Simulation summary

r²SCAN+rVV10 gives UTeCl9 in P-1 an electrons per atom (filled shells, U 6d) of 2.5, an electrons per atom (filled shells, U 5f) of 2.7, a band centre from the valence band top (filled shells, U 5f) of -1.23 eV, an electrons per atom (filled shells, Te 5s) of 1.9, a band centre from the valence band top (filled shells, Te 5s) of -11.64 eV and an electrons per atom (filled shells, Te 5p) of 2.6. r²SCAN predicts that NaTiF5 (sodium titanium fluoride) in C2/c has a hole mass (at 4° from the normal to the bc plane) of 6.7 m_e, a hole mass (along b) of 8.5 m_e and a hole mass (at 4° from c) of 33 m_e. r²SCAN predicts that Fe7SnN2 (iron tin nitride) in P4/mmm has a mean Bader basin volume (Fe) of 11.3 Å³, a mean Bader basin volume (Sn) of 18.9 Å³ and a mean Bader basin volume (N) of 8.7 Å³. r²SCAN predicts that Ca3LaPt4 intermetallic in P4/mmm has a plasma frequency of 4.79 eV, a rms Fermi velocity of 7.94 ×10⁵ m/s, a resistivity times mean free path of 18.4 ×10⁻¹⁶ Ω m², a lowest plasma frequency of 4.55 eV, a highest plasma frequency of 4.90 eV and a resistivity times mean free path along best axis of 17.4 ×10⁻¹⁶ Ω m².